Calculated properties

compound & system & theory & remark & result \\
\hline
clean (0001) surface of ruthenium & reaction [C6H12BO2]* + Ru(EtCp)2 → EtCp* + [C6H12BO2]Ru(EtCp)* (Ru(EtCp)2 = bis(ethylcyclopentadienyl)ruthenium) at a full inhibitor layer of pinacolborane (bound by HBpin → BC6H12O2* + ½ H2; 2.5 per nm²), in-plane cell area 1.57 nm² & r2SCAN+rVV10 & not checked against measurements; from a constrained structure, not a true saddle & ETS relative to the separated reactants 5.60 eV; activation energy Ea referenced to the adsorbed state 6.25 eV \\
clean (110) surface of tungsten & reaction MoCp2H2 → MoH(C5H5)2* + H* (MoCp2H2 = bis(cyclopentadienyl)dihydridomolybdenum) at a full inhibitor layer of butanethiol (bound by BuSH → C4H9S* + ½ H2; 6.1 per nm²), less one molecule per cell,, in-plane cell area 1.48 nm² & optB88-vdW//r2SCAN+rVV10 & not checked against measurements; from a constrained structure, not a true saddle; other bonds change too; the inhibitors move aside, over an unknown barrier; the reference layer relaxed to a lower form; the top may be a constrained point on the way into the layer & ETS relative to the separated reactants 1.26 eV; ΔETS = ETS(with inhibitor) − ETS(without inhibitor), best site on each surface 5.52 eV \\
amorphous HfO2 with 6.7 OH per nm² & reaction O-H* + HfCpCl3 → O-Hf(C5H5)Cl2* + HCl (HfCpCl3 = trichloro(cyclopentadienyl)hafnium) at a full inhibitor layer of aniline (bound by aniline + OH* → C6H6N* + H2O; 4.2 per nm²), 1.19 nm² cell & HSE06-D3(BJ)//r2SCAN+rVV10 & not checked against measurements; a higher saddle may lie on the way; from a constrained structure, not a true saddle; one patch of a glass that a learned potential made; the products lie above the transition state & ETS relative to the separated reactants 1.90 eV; ΔETS = ETS(with inhibitor) − ETS(without inhibitor), best site on each surface 3.31 eV \\
clean (111) surface of copper & reaction Ta(NtBu)(NMe2)3 → C10H26N4Ta* + H* (by C-H scission; Ta(NtBu)(NMe2)3 = (tert-butylimido)tris(dimethylamido)tantalum) at a full inhibitor layer of aniline (bound by aniline → C6H6N* + ½ H2; 5.4 per nm²), less one molecule per cell,, in-plane cell area 1.48 nm² & rev-vdW-DF2//r2SCAN+rVV10 & not checked against measurements & ETS relative to the separated reactants 1.47 eV; activation energy Ea referenced to the adsorbed state 2.08 eV; ΔETS = ETS(with inhibitor) − ETS(without inhibitor), best site on each surface 1.92 eV \\
clean TiN(100) surface & reaction Ru(EtCp)(NC4H4) → Ru(NC4H4)* + EtCp* (Ru(EtCp)(NC4H4) = (ethylcyclopentadienyl)(pyrrolyl)ruthenium), in-plane cell area 1.16 nm² & optB88-vdW//r2SCAN+rVV10 & r2SCAN+rVV10 missed its lab check on barriers; crowded by its periodic images & ETS relative to the separated reactants -0.10 eV; largest Ea from a path minimum 2.50 eV \\
amorphous SiO2 with 4.1×10¹⁴ OH/cm² & reaction O-H* + HfCp(NMe2)3 → O-Hf(C5H5)(NMe2)2* + HNMe2 (HfCp(NMe2)3 = (cyclopentadienyl)tris(dimethylamido)hafnium) at a full inhibitor layer of CF3COOH (bound by CF3COOH + OH* → C2O2F3* + H2O; 3.4 per nm²), less one molecule per cell,, in-plane cell area 1.45 nm² & optB88-vdW//r2SCAN+rVV10 & not checked against measurements; one patch of a glass that a learned potential made; the slab has a lower form & ETS relative to the separated reactants -1.13 eV; ΔETS = ETS(with inhibitor) − ETS(without inhibitor), best site on each surface 0.77 eV; energy of the adsorbed products relative to the separated reactants -1.51 eV; reaction energy from the separated reactants to the separated products -1.19 eV \\